ZrMn6P4 in P-6m2 by PBE → magnetic moment 0.66 μB per atom
BeLi2SiO4 in I-42m by r2SCAN → magnetic moment 0.00 μB per atom
RhBaSbF in P4/nmm by r2SCAN (remark: the magnetic order is undecided) → magnetic moment 0.08 μB per atom
KSrP in P4/nmm by PBE → magnetic moment 0.00 μB per atom
Sn3Cs3SiCl13 in R3 by HSEsol → magnetic moment 0.00 μB per atom
KBH4 in P6_3mc by PBE → magnetic moment 0.00 μB per atom
Pa3Sb4 in I-43d by PBEsol → magnetic moment 0.00 μB per atom
ScNiSi in Imm2 by r2SCAN → magnetic moment 0.00 μB per atom
Ca5Ge3H in I4/mcm by PBE → magnetic moment 0.07 μB per atom
AgCsSe in P4/nmm by HSEsol → magnetic moment 0.00 μB per atom
LiGaH4 in Pmn21 by r2SCAN → magnetic moment 0.00 μB per atom
MoBa2O5 in Pnma by r²SCAN+rVV10 → magnetic moment 0.00 μB per atom
NiNaO2 in P2/c by r2SCAN → magnetic moment 0.00 μB per atom
IrScAs in P-62m by r2SCAN → magnetic moment 0.00 μB per atom
Be2CuHf4 in Cmmm by r2SCAN → magnetic moment 0.00 μB per atom
PtTe in R-3m by r²SCAN+D4 → magnetic moment 0.00 μB per atom
CeZrAs4 in P21/m by r2SCAN → magnetic moment 0.00 μB per atom
CuKH2 in Fddd by r2SCAN → magnetic moment 0.00 μB per atom
IrMnHf2 in P4/mmm by r2SCAN → magnetic moment 0.00 μB per atom
K3AgNiO3 in I4mm by r2SCAN → magnetic moment 0.00 μB per atom
OsSrB in P4/nmm by r2SCAN → magnetic moment 0.00 μB per atom
Ba4Rb2S5 in P-3m1 by r²SCAN+rVV10 → magnetic moment 0.00 μB per atom
MoFeF6 in R-3 by r2SCAN → magnetic moment 0.25 μB per atom
MgGa2O4 in R3m by r2SCAN → magnetic moment 0.00 μB per atom